First-principles data

* diamond-cubic Ge (Fd-3m, cubic), Ga_Ge-S_Ge pair, spin magnetic moments of 0 and 1 μB in charge states +1 and 0, respectively: DD-r²SCAN (remark: depends on the cell's size) configuration coordinate displacement ΔQ for the +1/0 transition 1.27 amu^½ Å, maximum atomic displacement between charge states +1 and 0 0.06 angstrom
* α-Al2O3 (R-3c), vacancy of O next to a vacancy of O, net spin 0 μB at charge 0 and 1 μB at charge -1: HISS configuration coordinate displacement ΔQ for the 0/-1 transition 2.61 amu^½ Å, maximum atomic displacement between charge states 0 and -1 0.31 angstrom
* cubic In2O3, H_i-O_i pair, total magnetization (μB): 1 for q = +2, 0 for q = +1, metastable minimum for q = +2: HISS (remark: the pair isn't bound at some charges) configuration coordinate displacement ΔQ for the +2/+1 transition 3.12 amu^½ Å, maximum atomic displacement between charge states +2 and +1 0.44 angstrom
* baddeleyite (ZrO2), Fe_Zr, spin magnetic moments of 5 and 4 μB in charge states -1 and -2, respectively: DFT (r2SCAN) configuration coordinate displacement ΔQ for the -1/-2 transition 1.36 amu^½ Å, maximum atomic displacement between charge states -1 and -2 0.15 angstrom
* beta-Si3N4, C_Si-V_N pair, N site with Si coordination number 3 and average bond distance 1.73 Å, supercell moment 0 μB for charge +1, 1 μB for charge 0: DFT (r2SCAN) configuration coordinate displacement ΔQ for the +1/0 transition 1.11 amu^½ Å, maximum atomic displacement between charge states +1 and 0 0.23 angstrom
* alpha-quartz SiO2 (P3221, trigonal), Zr_Si-V_O pair, spin magnetic moments of 1 and 0 μB in charge states +1 and 0, respectively: hybrid DFT (HSE06) (remark: one charge is never the lowest (negative U)) configuration coordinate displacement ΔQ for the +1/0 transition 2.41 amu^½ Å, maximum atomic displacement between charge states +1 and 0 0.30 angstrom
* wurtzite AlN, O_i, spin magnetic moments of 1 and 0 μB in charge states +1 and 0, respectively: DFT (r2SCAN) (remark: the same atoms are lower as another defect) configuration coordinate displacement ΔQ for the +1/0 transition 2.74 amu^½ Å, maximum atomic displacement between charge states +1 and 0 0.40 angstrom
* an O vacancy near the interface of SiO2 on the polar faces of 4H-SiC (model 3), 3.2 Å into the amorphous SiO2 from interface 1, the Si face, (0001), of 4H-SiC against SiO2, at a site bonded to 2 Si: hybrid DFT (HSE06) (remark: one site in one model; this method missed its lab check; includes rebonding) configuration coordinate displacement ΔQ for the +2/0 transition 9.2 amu^½ Å
* HfZrO4 (Pc), Mg on Hf's site next to interstitial H, net spin 1 μB at charge 0 and 0 μB at charge -1, in a metastable form at charge -1: HISS (remark: one charge is never the lowest (negative U)) configuration coordinate displacement ΔQ for the 0/-1 transition 2.91 amu^½ Å, maximum atomic displacement between charge states 0 and -1 0.20 angstrom
* orthorhombic Si2N2O (Cmc21, orthorhombic), Ni_Si, spin magnetic moments of 3 and 2 μB in charge states -1 and -2, respectively: hybrid DFT (HSE06) configuration coordinate displacement ΔQ for the -1/-2 transition 1.74 amu^½ Å, maximum atomic displacement between charge states -1 and -2 0.27 angstrom
* diamond cubic Si (Fd-3m, cubic), As_Si-Si_i pair, total magnetization (μB): 1 for q = +2, 0 for q = +1, metastable minimum for q = +1: HISS (remark: one charge is never the lowest (negative U); it has rearranged away from the named sites; the pair isn't bound at some charges) configuration coordinate displacement ΔQ for the +2/+1 transition 2.70 amu^½ Å, maximum atomic displacement between charge states +2 and +1 0.48 angstrom
* monoclinic HfO2 (P21/c), Mg on Hf's site next to a vacancy of O, on the O site with 3 Hf neighbours at a mean 2.08 Å, net spin 1 μB at charge -1 and 0 μB at charge -2, in a metastable form at charge -2: hybrid DFT (HSE06) configuration coordinate displacement ΔQ for the -1/-2 transition 2.88 amu^½ Å, maximum atomic displacement between charge states -1 and -2 0.18 angstrom
* monoclinic InGaZnO4 (P2/m, monoclinic), N_O-Si_Ga pair, cation-ordered structure, O site coordinated by 2 Ga + 2 Zn (mean distance 2.03 Å), total magnetic moment 1 μB for q = +3 and 0 μB for q = +2: DD-r²SCAN (remark: the pair isn't bound at some charges) configuration coordinate displacement ΔQ for the +3/+2 transition 4.12 amu^½ Å, maximum atomic displacement between charge states +3 and +2 0.39 angstrom
* 4H-SiC (P63mc), vanadium (V, which isn't a vacancy) on Si's site next to interstitial H, on the quasi-cubic site of Si, net spin 0 μB at charge +2 and 1 μB at charge +1: hybrid DFT (HSE06) configuration coordinate displacement ΔQ for the +2/+1 transition 1.44 amu^½ Å, maximum atomic displacement between charge states +2 and +1 0.32 angstrom